Computed values

IrB3S3 [#8] | r2SCAN | G-modulus: 139 GPa | modulus of elasticity in tension: 326 GPa
Ac2IF5 [#164] | r2SCAN | G-modulus: 16 GPa | modulus of elasticity in tension: 41 GPa